Simulation summary

According to rev-vdW-DF2, the CHCHCCH/Rh(211) adsorption system (remark: this method missed its lab check) has a formation energy (reference species: CH$_4$(g), H$_2$(g)) of 3.51 eV.
According to rev-vdW-DF2, NH$_2$NH on Ru(0001) with preadsorbed ethylbenzene (1.3 molecules/nm²) (1.59 nm² cell, PhEt: ethylbenzene) (remark: this method missed its lab check on clean surfaces) has a formation energy (reference species: NH$_3$(g), H$_2$(g)) of 0.37 eV.
At the HSE06 (relaxed in HSE06) level, interstitial O in a non-crystalline In-Ga-Zn mixed oxide (In:Ga:Zn = 1:1:2 by moles of metal) (at a site where it rests at charge 0 as a peroxide ion, with O bonded to Ga at 1.93 Å, In at 2.19 Å, and O bonded to In at 2.07 Å, Zn at 2.20 Å, Fermi level at the conduction band minimum, against ½O2) (remark: a learned potential made the glass; not checked against measurements, and a related check on crystals missed; one site in one model) shows a formation energy of the defect in the 0 charge state of 1.14 eV, a formation energy of the defect in the -1 charge state of 0.42 eV and a formation energy of the defect in the -2 charge state of -0.78 eV.
According to RPBE//rev-vdW-DF2, NH$_2$CH$_2$CH$_2$NH on Al/Ni-terminated NiAl(110) (remark: the same calculation in rev-vdW-DF2 missed its lab check) has a formation energy (gas-phase references: NH$_3$, CH$_4$, H$_2$) of 2.69 eV.
At the HISS level, a-HfO$_2$/a-InGa$_3$Zn$_2$O$_8$ interface with a nearby oxygen vacancy (0.1 Å into the amorphous HfO2 from interface 2, at a site bonded to 2 Hf + 1 In + 1 Zn, Fermi level at the VBM of amorphous InGa3Zn2O8, against O2 molecules) (remark: one site in one model; not checked against measurements) shows a formation energy, charge state 0 of 4.17 eV.
According to r²SCAN+rVV10//rev-vdW-DF2, the CH$_3$NC/Mo(111) adsorption system (remark: the same calculation in rev-vdW-DF2 missed its lab check) has a formation energy (gas-phase references: CH$_4$, NH$_3$, H$_2$) of 1.65 eV.
At the HISS level, interstitial Cl in amorphous In-Ga-Zn oxide (In:Ga:Zn = 2:1:2) (at a site where it rests at charge -1 as a chloride ion, with Cl bonded to Zn at 2.53 Å, In at 2.57 Å, Zn at 2.66 Å, Fermi level at the conduction band minimum, against ½Cl2) (remark: a learned potential made the glass; not checked against measurements; one site in one model) shows a formation energy of the defect in the -1 charge state of -0.98 eV.
According to DD-PBE0, one added water molecule (whole or as two hydroxyls) in amorphous Ga-Zn oxide (Ga:Zn = 1:1) (at a site beside a void where it rests at charge 0 as two hydroxyls, with O bonded to Zn at 1.93 Å, Zn at 2.00 Å, Zn at 2.10 Å, and O bonded to Zn at 1.90 Å, Fermi level at the conduction band minimum, against water vapour) (remark: a learned potential made the glass; not checked against measurements, and a related check on crystals missed; without dispersion; one site in one model) has a formation energy of the defect in the 0 charge state of -0.54 eV.
At the optB88-vdW//rev-vdW-DF2 level, SiH$_2$F on Si/Ti-terminated Ti$_5$Si$_3$(0001) (remark: the same calculation in rev-vdW-DF2 missed its lab check; the program warned about an electronic state) shows a formation energy (gas-phase references: HF, SiH$_4$, H$_2$) of -3.19 eV.
According to r2SCAN, chlorine substituting for oxygen in amorphous indium gallium zinc oxide (In:Ga:Zn = 10:1:1) (E$_F$ at CBM, vs. ½Cl$_2$ and ½O$_2$, original O-site coordination: 1 Ga (1.84 Å) + 2 In (2.04, 2.14 Å)) (remark: a learned potential made the glass; not checked against measurements; one site in one model; includes a lasting rearrangement of the glass) has a formation energy of the defect in the +1 charge state of 1.02 eV.
According to RPBE//rev-vdW-DF2, CCHCHCHCCC on Al/Co-terminated CoAl(110) (remark: the same calculation in rev-vdW-DF2 missed its lab check) has a formation energy (reference species: CH$_4$(g), H$_2$(g)) of 10.94 eV.
According to r²SCAN+rVV10//rev-vdW-DF2, Al(Me-amd) adsorbed on Ir(111) (Me-amd: N,N'-dimethylacetamidinate) (remark: the same calculation in rev-vdW-DF2 missed its lab check) has a formation energy (reference phases: Al(s), CH$_4$(g), NH$_3$(g), H$_2$(g)) of 1.33 eV.
According to HSE06, STHs (O-O peroxide defect, q = +2) in a-In-Zn-O (In/Zn = 2/1) (on atoms within a few Å of an O site at the top of the valence band, originally bonded to Zn at 1.98 Å, Zn at 1.98 Å, In at 2.09 Å, In at 2.21 Å, Fermi level at the conduction band minimum, against the perfect film) (remark: a learned potential made the glass; not checked against measurements, and a related check on crystals missed; one site in one model) has a formation energy of the defect in the +2 charge state of 2.41 eV.
At the r2SCAN level, fluorine substituting for oxygen in amorphous indium gallium zinc oxide (In:Ga:Zn = 1:2:1) (mean over sites, E$_F$ = E$_{CBM}$, vs. ½F$_2$ and ½O$_2$) (remark: a learned potential made the glass; not checked against measurements) shows a formation energy of the defect in the +1 charge state of -0.99 eV.
According to HSE06, interstitial H in a non-crystalline In-Ga-Zn mixed oxide (In:Ga:Zn = 1:1:4 by moles of metal) (averaged over 5 sites with the hydroxyl O coordinated by 1 In and 2 Zn, E$_F$ at the CBM, referenced to ½H$_2$) (remark: a learned potential made the glass; not checked against measurements) has a formation energy of the defect in the +1 charge state of -0.59 eV.
According to HISS, amorphous In$_2$O$_3$ with one added water molecule (intact or forming two hydroxyl groups) (at a site beside a void where it rests at charge 0 as two hydroxyls, with O bonded to In at 2.19 Å, In at 2.20 Å, In at 2.62 Å, and O bonded to In at 2.21 Å, In at 2.23 Å, Fermi level at the conduction band minimum, against water vapour) (remark: a learned potential made the glass; not checked against measurements, and a related check on crystals missed; without dispersion; one site in one model) has a formation energy of the defect in the 0 charge state of -0.95 eV.
At the r2SCAN level, amorphous gallium zinc oxide (1:5 Ga:Zn) with one O replaced by Cl (site: O, original coordination: 2 Ga (1.82, 1.84 Å) + 1 Zn (1.98 Å), Fermi level: CBM, reference states: ½Cl$_2$ and ½O$_2$) (remark: a learned potential made the glass; not checked against measurements; one site in one model) shows a formation energy of the defect in the +1 charge state of 1.89 eV.
At the rev-vdW-DF2 level, Al(C2H5)2Cp adsorbed on Al-terminated Al3Ta(110) (remark: this method missed its lab check; some starts fell apart, so it may be short-lived) shows a formation energy (against Al(C2H5)2Cp(g)) of -0.89 eV and a formation energy w.r.t. Al(s) + CH$_4$(g) + H$_2$(g) of 7.74 eV.
At the HSE06 (relaxed in HSE06) level, Cl on O's site in amorphous InGaZnO4 of low density (5.53 g/cm³) (mean over sites, Fermi level at the conduction band minimum, against ½Cl2 and ½O2) (remark: a learned potential made the glass; not checked against measurements) shows a formation energy of the defect in the +1 charge state of 1.62 eV.
At the rev-vdW-DF2 level, AlH adsorbed on Al-terminated Al3Ti(110) (remark: this method missed its lab check) shows a reaction energy for formation from Al(s) and H$_2$(g) of -0.16 eV.
At the rev-vdW-DF2 level, AlH3Cl adsorbed on Al-terminated RuAl(100) (remark: this method missed its lab check) shows a formation energy w.r.t. Al(s) + HCl(g) + H$_2$(g) of -3.37 eV.
At the r2SCAN level, nitrogen substituting for oxygen in amorphous indium gallium zinc oxide (In:Ga:Zn = 3:2:1) (site: O, original coordination: 2 Ga (1.86, 1.95 Å) + 1 In (2.15 Å), Fermi level: CBM, reference states: ½N$_2$ and ½O$_2$) (remark: a learned potential made the glass; not checked against measurements, and a related check on crystals missed; a single hole may be bound too weakly; one site in one model) shows a formation energy of the defect in the 0 charge state of 4.30 eV.
At the r²SCAN+rVV10//rev-vdW-DF2 level, N(CH$_3$)$_2$ on Si-precovered (8.8 nm⁻²), Si-terminated C54-TiSi$_2$(111) (periodic surface cell of 1.36 square nanometres) (remark: the same calculation in rev-vdW-DF2 missed its lab check on clean surfaces) shows a formation energy (gas-phase references: CH$_4$, NH$_3$, H$_2$) of 1.23 eV and a shift in adsorption energy vs. the clean surface (positive if weaker) of 0.08 eV.
At the DD-PBE0 level, interstitial F in a non-crystalline In-Ga-Zn mixed oxide (In:Ga:Zn = 2:3:1 by moles of metal) (fluoride site at q = -1, bond lengths F–Ga 1.88 Å and F–Zn 1.97 Å, E$_F$ at the CBM, referenced to ½F$_2$) (remark: a learned potential made the glass; not checked against measurements; one site in one model; includes a lasting rearrangement of the glass) shows a formation energy of the defect in the -1 charge state of -2.97 eV.
At the RPBE//rev-vdW-DF2 level, SiF$_2$CH$_3$(ads) on PtSi(011) (b < a < c setting) with outermost Si layer (remark: the same calculation in rev-vdW-DF2 missed its lab check) shows a formation energy referenced to gas-phase CH$_4$, SiH$_4$, HF and H$_2$ of -2.49 eV.
At the HSE06 level, interstitial H near the interface of Al2O3 on Al0.25Ga0.75N(0001) (5.0 Å into the amorphous Al2O3 from interface 1, the Ga face, (0001), of Al0.25Ga0.75N against Al2O3, bonded to 1 O at charge +1, bonded to 2 Al at charge -1, Fermi level at the VBM of Al0.25Ga0.75N, against H2 molecules) (remark: one site in one model; its depth differs with its charge; not checked against measurements) shows a formation energy, charge state -1 of 3.71 eV.
At the HSE06 (relaxed in HSE06) level, one added water molecule (whole or as two hydroxyls) in amorphous In-Ga oxide (In:Ga = 1:1) (at a site beside a void where it rests at charge 0 as two hydroxyls, with O bonded to In at 2.16 Å, In at 2.16 Å, Ga at 2.17 Å, and O bonded to Ga at 2.09 Å, In at 2.18 Å, Fermi level at the conduction band minimum, against water vapour) (remark: a learned potential made the glass; not checked against measurements, and a related check on crystals missed; without dispersion; one site in one model) shows a formation energy of the defect in the 0 charge state of -0.72 eV.
According to optB88-vdW//rev-vdW-DF2, the W(C$_6$H$_6$)/W(110) adsorption system (remark: the same calculation in rev-vdW-DF2 missed its lab check) has a formation energy w.r.t. W(s) + CH$_4$(g) + H$_2$(g) of 5.56 eV.
At the r2SCAN level, oxygen interstitial defect in a-In-Zn-O, In/Zn = 1/1 (at a site where it rests at charge 0 as a peroxide ion, with O bonded to Zn at 2.04 Å, In at 2.19 Å, In at 2.21 Å, and O bonded to Zn at 2.16 Å, In at 2.23 Å, Fermi level at the conduction band minimum, against ½O2) (remark: a learned potential made the glass; not checked against measurements, and a related check on crystals missed; one site in one model) shows a formation energy of the defect in the 0 charge state of 0.70 eV.
According to RPBE on r²SCAN geometries, a neutral Zr vacancy in ZrN (Fm-3m) (remark: not checked against measurements) has a defect formation energy with the Zr chemical potential set to bulk Zr of 2.42 eV.
According to HSE06 (relaxed in HSE06), amorphous Ga$_2$O$_3$ with one O atom replaced by F (at an O site with original Ga–O bond lengths of 1.79, 1.86 and 1.98 Å, E$_F$ at the CBM, referenced to ½F$_2$ and ½O$_2$) (remark: a learned potential made the glass; not checked against measurements; one site in one model) has a formation energy of the defect in the +1 charge state of 0.42 eV.
At the DD-PBE0 level, one added water molecule (whole or as two hydroxyls) in amorphous In-Ga-Zn oxide (In:Ga:Zn = 1:4:1) (at a site beside a void where it rests at charge 0 as two hydroxyls, with O bonded to Ga at 1.97 Å, In at 2.19 Å, and O bonded to Ga at 1.97 Å, Ga at 2.04 Å, Zn at 2.44 Å, Fermi level at the conduction band minimum, against water vapour) (remark: a learned potential made the glass; not checked against measurements, and a related check on crystals missed; without dispersion; one site in one model; includes a lasting rearrangement of the glass) shows a formation energy of the defect in the 0 charge state of -0.54 eV.